r2SCAN predicts that Rh2AuSn4 (No. 166) has a L* (CIELAB colour) of 77, a CIELAB a* (+ red, − green) of 2, a b* of -3 and a C* value in CIELAB color space of 4.

r2SCAN+rVV10 gives Ga2TeSeS (No. 9) a ratio of bulk modulus to shear modulus of 1.50, a longitudinal sound velocity of 3.66 km/s, a transverse sound velocity of 2.17 km/s, a mean sound velocity vm of 2.41 km/s, a Debye temp. of 242 K and a theoretical minimum κL of 0.51 W/mK.

r2SCAN+U gives Ti19O30 (No. 1) a Ti–O nearest-neighbor distance of 1.81 Å.

r2SCAN predicts that La2PdGa (No. 38) has an elastic stiffness C11 of 70.2 GPa, an elastic stiffness C12 of 50.0 GPa, an elastic stiffness C13 of 40.7 GPa, an elastic stiffness C22 of 66.0 GPa, an elastic stiffness C23 of 60.6 GPa and an elastic stiffness C33 of 61.7 GPa.

r2SCAN+rVV10 gives C10H8CdN6Se2 (P21/c) a rate of change of the band gap with pressure of 20.0 meV/GPa, a calculated hydrostatic deformation potential of the gap (dE_g/dlnV) of -0.27 eV and a K of 13.3 GPa.

r2SCAN+rVV10 shifted to the HSE06 gap gives Rb2NaPaSe4 (No. 10) an index of refraction at 589 nm for light polarized 49° from the c-axis of 2.23, an index of refraction for b-polarized light (589 nm) of 2.53 and a refractive index at 589 nm for light polarized at 32° to a of 2.55.

r2SCAN predicts that Ag2PbSiF8 (No. 10) has a volume of 14.3 Å³ per atom.

r2SCAN+rVV10 gives CsRbCd2Sb2 (No. 164) a Cd–Sb nearest-neighbor distance of 2.79 Å, a Rb–Cd nearest-neighbor distance of 3.86 Å and a Cs–Sb nearest-neighbor distance of 4.04 Å.

r2SCAN+rVV10 shifted to the HSE06 gap gives RbAuNpSe3 (Cmcm) a calculated absorption threshold measured from the band-gap energy of 0.30 eV, a direct-transition absorption onset at α = 10 × 10⁴ cm⁻¹ of 1.89 eV, an optical absorption coefficient for vertical transitions at a wavelength of 589 nm of 17 per μm and a theoretical maximum power conversion efficiency of a 0.5 μm thick solar cell from direct absorption of 22.6 %.

r2SCAN gives HfFeGe2 (No. 129) an electronic density of states at the Fermi level N(EF) of 0.38 per eV per atom.

r2SCAN gives Ta2FeNiSn2 (No. 122) a mh (∥ ab) of 1.4 m_0 and a hole effective mass along c of 7.5 m_0.

r2SCAN predicts that LaCoGa2 (No. 63) has an electronic density of states at the Fermi level N(EF) of 0.58 per eV per atom.

r2SCAN predicts that Ge5SeS4 (No. 12) has a G of 46.7 GPa, an E of 109 GPa, a ν of 0.16, a density of 4.68 g/cc, a K of 53.5 GPa and a universal anisotropy of 0.99.

r2SCAN gives YSc2Zr (No. 12) a calculated band gap of 0.00 eV.

r2SCAN+U predicts that Ba2YCoO5 (P21) has an EFG Vzz (Y) of 8.30 ×10²¹ V/m², an asymmetry parameter η of the Y EFG tensor of 0.38, an EFG Vzz (Co) of 11.6 ×10²¹ V/m², an asymmetry parameter η of the Co EFG tensor of 0.84, a Co NQCC (absolute value) of 118 MHz and a maximum cobalt nuclear quadrupole resonance (NQR) frequency of 23.4 MHz.

r2SCAN predicts that Hf8C2N3 (C2/m) has an unscreened plasma energy of the conduction electrons of 3.03 eV, a minimum principal-axis bare plasma energy ħω_p,min of 2.67 eV, a first (lowest) plasmon energy of 17.98 eV, a percentage of solar radiation absorbed by an opaque slab of 50 %, a light transmittance τv of a 10 nm layer of 33 % and a width of the hyperbolic region of 0.00 eV.

r2SCAN predicts that CuPtAsS2 (No. 36) has an imaginary part of the interband dielectric function at 0.5 eV of 0.31, an imaginary part of the interband dielectric function at 0.75 eV of 6.5, an imaginary part of the interband dielectric function at 1 eV of 15, an imaginary part of the interband dielectric function at 1.25 eV of 17, an imaginary part of the interband dielectric function at 1.5 eV of 16 and an imaginary part of the interband dielectric function at 2 eV of 15.

r2SCAN predicts that La5Ni2Au5 (C2/m) has a product of resistivity and electron mean free path along the least favourable axis of 32.3 ×10⁻¹⁶ Ω m².

r2SCAN+rVV10 gives CdI2-type SiS2 a m*_DOS (electrons) of 2.4 m_0, an effective density of states in the conduction band at 300 K of 9.1e+19 per cm³, an E_CB2 − E_CB1 of 3.51 eV, a mh* of 0.59 m_0, a mdh* of 4.0 m_0 and an effective density of states for holes at T = 300 K of 2e+20 per cm³.

r2SCAN gives ZnZr6N4 (No. 63) a real permittivity ε′ at 633 nm of -3.8 and an optical dielectric constant (imaginary part, 633 nm) of 18.

r2SCAN gives Mg2InSn2 (P4/mbm) a volume-normalized absorption cross section of a small nanosphere in water (400–700 nm) of 6.3 μm²/μm³ and a volume-normalized absorption cross section of a small nanosphere in water (700–1350 nm) of 2.4 μm²/μm³.

r2SCAN gives PdRh2S4 (Fd-3m) a volume of 17.4 Å³ per atom.

r2SCAN predicts that AcFeN2 (P3121) has a mean atoms-in-molecules (AIM) basin volume for Fe of 10.3 Å^3, a mean atoms-in-molecules (AIM) basin volume for Ac of 22.8 Å^3 and a mean atoms-in-molecules (AIM) basin volume for N of 15.1 Å^3.

r2SCAN gives Ni12P5 (No. 87) a product of resistivity and electron mean free path along the least favourable axis of 18.9 ×10⁻¹⁶ Ω m².